First-principles data

Formula	Symmetry	System	Method	Remark	H–O bond length at the defect [Å]	H...O separation between the hydrogen of the defect and the closest acceptor it points towards [Å]
tetragonal TiSrO₃	No. 140	pair made of H in an interstitial position and a Sr vacancy defect (Hᵢ–v_Sr), charge -1, Cs symmetry	HSE06 at r²SCAN's lattice	the perfect host has unstable modes in r2SCAN	0.964	2.544